{"compound": "amorphous InGaZnO4", "system": "Zn atom (bonded to 4 O; 2.90 Å from the defect) at an O vacancy (charge +2; the missing O was bonded to 1 In and 2 Ga; nearest metals Ga at 1.9 Å, Ga at 2.2 Å, In at 2.3 Å, Zn at 2.8 Å and Zn at 2.9 Å)", "method": "r2SCAN", "remark": "such values missed their lab check; a learned potential made the glass", "⁶⁷Zn quadrupolar coupling constant C_Q [MHz]": -18.7, "quadrupolar asymmetry": 0.84}
{"compound": "amorphous Ga-Zn-O with Ga:Zn = 1:1", "system": "Zn atom (bonded to 4 O; 3.54 Å from the defect) at an O vacancy holding two H (charge +2; as one H on metal and a hydroxyl; the missing O was bonded to 2 Ga and 1 Zn; nearest metals Ga at 1.7 Å, Ga at 2.1 Å, Zn at 2.2 Å, Zn at 3.3 Å and Zn at 3.5 Å)", "method": "HSE06 on r2SCAN geometries", "remark": "such values missed their lab check; a learned potential made the glass", "⁶⁷Zn quadrupolar coupling constant C_Q [MHz]": -28.3}
{"compound": "a-InGaZnO (In:Ga:Zn = 2:1:1)", "system": "Zn atom (bonded to 3 O; 3.80 Å from the defect) at an O vacancy holding one H (charge +1; as H on metal; the missing O was bonded to 1 In, 1 Ga and 1 Zn; nearest metals Ga at 1.8 Å, In at 2.3 Å, Zn at 2.6 Å, Ga at 3.3 Å and Zn at 3.5 Å)", "method": "r2SCAN", "remark": "such values missed their lab check; a learned potential made the glass", "⁶⁷Zn quadrupolar coupling constant C_Q [MHz]": 53.1, "quadrupolar asymmetry": 0.42}
{"compound": "a-InGaZnO (In:Ga:Zn = 2:2:1)", "system": "Zn atom (bonded to 4 O at 1.89 to 2.16 Å), melt-quench model no. 6, without defects", "method": "LAK on r2SCAN geometries", "remark": "such values missed their lab check; a learned potential made the glass", "⁶⁷Zn quadrupolar coupling constant C_Q [MHz]": 29.7}
{"compound": "amorphous In-Ga-Zn oxide (In:Ga:Zn = 1:3:6)", "system": "Zn atom (bonded to 4 O; to 6 O without the defect; 3.44 Å from the defect) at an O vacancy holding one H (charge -1; as H on metal; the missing O was bonded to 2 In, 1 Ga and 1 Zn; nearest metals In at 2.0 Å, Zn at 2.0 Å, Ga at 2.5 Å, In at 2.6 Å and Zn at 3.1 Å)", "method": "LAK on r2SCAN geometries", "remark": "such values missed their lab check; a learned potential made the glass; the structure isn't a minimum in HSE06; metals trap two of the electrons, and in HSE06 such forms are almost never as stable as charge +1; includes a lasting rearrangement of the glass", "⁶⁷Zn quadrupolar coupling constant C_Q [MHz]": -17.3}
{"compound": "amorphous In-Ga-Zn oxide (In:Ga:Zn = 1:1:4)", "system": "Zn atom (bonded to 5 O; to 4 O without the defect; 2.40 Å from the defect) at interstitial H (charge -1; as a hydroxyl; nearest metals Zn at 2.4 Å, Zn at 2.5 Å, Ga at 2.5 Å, Ga at 2.8 Å and In at 3.2 Å)", "method": "r2SCAN", "remark": "such values missed their lab check; a learned potential made the glass; it may ionize in a larger cell; metals trap two of the electrons, and in HSE06 such forms are almost never as stable as charge +1; includes a lasting rearrangement of the glass", "⁶⁷Zn quadrupolar coupling constant C_Q [MHz]": 11.4, "quadrupolar asymmetry": 0.47}
{"compound": "amorphous In-Zn-O with In:Zn = 1:3", "system": "Zn atom (with a share of the trapped electrons; neighbours O at 1.98, 1.99 and 2.06 Å; nearest metal Zn at 2.51 Å; 1.91 Å from the defect) at an O vacancy (charge 0; the missing O was bonded to 4 Zn; nearest metals Zn at 1.5 Å, Zn at 1.9 Å, Zn at 2.2 Å, Zn at 2.3 Å and Zn at 3.3 Å)", "method": "HSE06 on r2SCAN geometries", "remark": "such values missed their lab check; a learned potential made the glass; includes a lasting rearrangement of the glass", "⁶⁷Zn quadrupolar coupling constant C_Q [MHz]": 18.2, "quadrupolar asymmetry": 0.36}
{"compound": "a-InGaZnO (In:Ga:Zn = 5:1:3)", "system": "Zn atom (bonded to 4 O; 2.81 Å from the defect) at interstitial H (charge -1; as H on metal; nearest metals Zn at 1.7 Å, Ga at 1.7 Å, Zn at 2.8 Å, Zn at 2.9 Å and Ga at 3.1 Å)", "method": "r2SCAN", "remark": "such values missed their lab check; a learned potential made the glass; usually not the lowest form at this charge; includes a lasting rearrangement of the glass", "⁶⁷Zn quadrupolar coupling constant C_Q [MHz]": -28.7, "quadrupolar asymmetry": 0.19}
{"compound": "amorphous Ga-Zn-O with Ga:Zn = 1:5", "system": "Zn atom (with a share of the trapped electrons; neighbours O at 1.95, 2.08 and 2.09 Å; nearest metal Zn at 2.49 Å; 1.3 Å from the defect) at an O vacancy (charge 0; the missing O was bonded to 1 Ga and 3 Zn; nearest metals Zn at 1.3 Å, Zn at 1.6 Å, Zn at 1.8 Å, Ga at 2.3 Å and Zn at 3.3 Å)", "method": "HSE06 on r2SCAN geometries", "remark": "such values missed their lab check; a learned potential made the glass", "⁶⁷Zn quadrupolar coupling constant C_Q [MHz]": -23.4, "quadrupolar asymmetry": 0.49}
{"compound": "a-InGaZnO (In:Ga:Zn = 2:1:2)", "system": "Zn atom (bonded to 5 O; 2.44 Å from the defect) at an O vacancy holding two H (charge +2; as one H on metal and a hydroxyl; the missing O was bonded to 2 In, 1 Ga and 1 Zn; nearest metals Zn at 1.9 Å, In at 2.2 Å, Ga at 2.4 Å, In at 2.6 Å and Zn at 3.2 Å)", "method": "LAK on r2SCAN geometries", "remark": "such values missed their lab check; a learned potential made the glass; the sign means little, as η is near 1", "⁶⁷Zn quadrupolar coupling constant C_Q [MHz]": 5.0}
{"compound": "amorphous In-Zn-O with In:Zn = 1:2", "system": "Zn atom (bonded to 5 O; 3.64 Å from the defect) at an O vacancy holding one H (charge -1; as H on metal; the missing O was bonded to 2 In and 2 Zn; nearest metals Zn at 1.9 Å, Zn at 2.0 Å, In at 2.2 Å, In at 2.4 Å and Zn at 3.3 Å)", "method": "LAK on r2SCAN geometries", "remark": "such values missed their lab check; a learned potential made the glass; it may ionize in a larger cell; metals trap two of the electrons, and in HSE06 such forms are almost never as stable as charge +1", "⁶⁷Zn quadrupolar coupling constant C_Q [MHz]": -23.8}
{"compound": "amorphous Ga-Zn-O with Ga:Zn = 5:1", "system": "Zn atom (bonded to 4 O; to 5 O without the defect; 2.74 Å from the defect) at an O vacancy holding one H (charge -1; as H on metal; the missing O was bonded to 3 Ga; nearest metals Ga at 1.3 Å, Ga at 2.0 Å, Ga at 2.4 Å, Ga at 3.0 Å and Ga at 3.5 Å)", "method": "LAK on r2SCAN geometries", "remark": "such values missed their lab check; a learned potential made the glass; metals trap two of the electrons, and in HSE06 such forms are almost never as stable as charge +1", "⁶⁷Zn quadrupolar coupling constant C_Q [MHz]": -25.0}
{"compound": "amorphous Ga-Zn-O with Ga:Zn = 1:2", "system": "Zn atom (bonded to 4 O; 3.60 Å from the defect) at interstitial H (charge +1; as a hydroxyl; nearest metals Zn at 2.5 Å, Zn at 2.5 Å, Zn at 2.5 Å, Zn at 2.9 Å and Ga at 2.9 Å)", "method": "HSE06 on r2SCAN geometries", "remark": "such values missed their lab check; a learned potential made the glass", "⁶⁷Zn quadrupolar coupling constant C_Q [MHz]": -21.8}
{"compound": "amorphous In-Zn-O with In:Zn = 1:5", "system": "Zn atom (bonded to 4 O; 3.98 Å from the defect) at an O vacancy holding one H (charge -1; as H on metal; the missing O was bonded to 4 Zn; nearest metals Zn at 1.8 Å, Zn at 1.9 Å, Zn at 2.2 Å, Zn at 2.8 Å and Zn at 3.4 Å)", "method": "HSE06 on r2SCAN geometries", "remark": "such values missed their lab check; a learned potential made the glass; it may ionize in a larger cell; metals trap two of the electrons, and in HSE06 such forms are almost never as stable as charge +1", "⁶⁷Zn quadrupolar coupling constant C_Q [MHz]": -27.7}
{"compound": "a-InGaZnO (In:Ga:Zn = 3:1:1)", "system": "Zn atom (bonded to 5 O; 3.14 Å from the defect) at an O vacancy holding one H (charge +1; as H on metal; the missing O was bonded to 2 In and 2 Zn; nearest metals Zn at 2.0 Å, In at 2.1 Å, In at 2.4 Å, Zn at 2.6 Å and Zn at 3.1 Å)", "method": "HSE06 on r2SCAN geometries", "remark": "such values missed their lab check; a learned potential made the glass", "⁶⁷Zn quadrupolar coupling constant C_Q [MHz]": -29.4}
{"compound": "amorphous In-Zn-O with In:Zn = 1:1", "system": "Zn atom (bonded to 3 O; to 4 O without the defect; 1.66 Å from the defect) at an O vacancy (charge 0; the missing O was bonded to 2 In and 1 Zn; nearest metals Zn at 1.7 Å, In at 1.7 Å, In at 2.1 Å, In at 3.2 Å and In at 3.4 Å)", "method": "HSE06 on r2SCAN geometries", "remark": "such values missed their lab check; a learned potential made the glass", "⁶⁷Zn quadrupolar coupling constant C_Q [MHz]": -19.7}